Computed values

At the derived from G0W0@r2SCAN level, SnSi (F-43m) shows a theoretical band gap by G0W0 of 1.16 eV.
According to derived from G0W0@r2SCAN, wolframite-type NbInO4 has a theoretical band gap by G0W0 of 5.00 eV.
According to derived from G0W0@r2SCAN, LaRbO2 (No. 166) has a theoretical band gap by G0W0 of 5.44 eV.
At the derived from G0W0@r2SCAN level, SnS (No. 62) shows a theoretical band gap by G0W0 of 1.07 eV. As measured, it has a band gap of 1.1 eV.
At the derived from G0W0@r2SCAN level, SbPO4 (No. 11) shows a theoretical band gap by G0W0 of 6.66 eV.
At the derived from G0W0@r2SCAN level, AlGeO3 (P-31m) shows a theoretical band gap by G0W0 of 6.33 eV.
According to derived from G0W0@r2SCAN, Al2WO6 (P312) has a theoretical band gap by G0W0 of 4.43 eV.